Compound  Space group  Case  Method  Remark  Surface formation energy [J/m2]
Rb5H4Cl  I4/mmm  (001) face, 6.2 Å slab  PBE+D3(BJ)  doubtful: it includes the strain energy of another functional's geometry  0.2
MgZnSSe  P3m1  (11-20) face, 6.0 Å slab  DFT (PBE)  -  0.4
SnGeO4  Cmmm  (010) surface, 13.3 Å film  DFT (PBEsol)  doubtful: it includes the strain energy of another functional's geometry  1.1
Ge3C  R3m  (11-20) face, 3.6 Å slab  DFT (LDA)  -  0.7
layered α-LiAlO2  -  (11-20) face, 5.6 Å slab  DFT (PBE)  doubtful: it includes the strain energy of another functional's geometry  2.0
TiGe  P63/mmc  (0001) face, 7.6 Å slab  DFT (LDA)  -  1.5
In2NAs  P3m1  (11-20) face, 3.9 Å slab  DFT (PBEsol)  -  0.3
CaMg2Sb2  P-3m1  (0001) face, 22.4 Å slab  DFT (PBEsol)  -  0.6
SrB6  Pm-3m  (110) surface, 5.9 Å film  PET-MAD-S 1.6 (machine-learned potential)  -  3.2
BaSrZr2O6  I-42m  (100) face, 5.9 Å slab  rigid-ion Morse (force field)  -  1.8
ZrBrCl  P4/nmm  (100) surface, 7.0 Å film  PET-MAD-S 1.6 (machine-learned potential)  -  0.0
scheelite-type PbWO4  I41/a  (001) surface, 12.2 Å film  PET-OMat-S (machine-learned potential)  -  0.2
RuNiSi4  P4/mmm  (101) face, 12.8 Å slab  DFT (PBE)  -  1.0
K2Au3  Immm  (100) face, 9.7 Å slab  PET-OMAD-S (machine-learned potential)  -  0.4
W3Mo  Cmmm  (010) surface, 6.7 Å film  DFT (LDA)  doubtful: it includes the strain energy of another functional's geometry  3.6
perovskite YCrO3  -  (100) face, 11.2 Å slab  DFT (LDA)  not the ground state; doubtful: it includes the strain energy of another functional's geometry  1.8
lautite (CuAsS)  Pnma  (010) surface, 5.7 Å film  MACE-MPA-0 (machine-learned potential)  -  0.3
MnP-type ZrTe  Pnma  (010) face, 3.8 Å slab  DFT (PBE)  -  0.7
zinc-blende CdSe  F-43m  (110) face, 6.4 Å slab  PBE+D3(BJ)  doubtful: it includes the strain energy of another functional's geometry  0.5
InN  -  (11-20) face, 5.3 Å slab  DFT (PBEsol)  -  1.5
Ru2GeSi  P21  (100) face, 9.6 Å slab  PET-OMat-S (machine-learned potential)  -  1.8
MnBi  P63/mmc  (10-10) face, 14.9 Å slab  DFT (PBE)  -  0.6
Fe2PtPd  Pmmm  (110) face, 6.5 Å slab  DFT (PBEsol)  -  2.0
YNi2Ge2  I4/mmm  (100) surface, 8.1 Å film  MACE-MPA-0 (machine-learned potential)  -  1.4